Calculated properties

Crystal  Space group  Functional  r²SCAN energy gap with spin-orbit interaction [eV]
Mg4B6O12S  No. 217  r²SCAN + SOC  6.43